a single O adatom on uncoated ZrN(100) was studied in r2SCAN+rVV10 (remark: the program warned about an electronic state), where its nearest-neighbor Zr distance at the saddle point of the minimum-barrier hop equals 1.84 Å, its perpendicular height at the transition state for the most favourable hop, referenced to the clean surface's highest atom equals 1.84 Å, its atoms-in-molecules (AIM) charge at the saddle point of the minimum-barrier hop equals -1.18 e and its adatom local spin magnetic moment, magnitude, by Hirshfeld analysis at the saddle of the minimum-barrier hop equals 0.00 μB.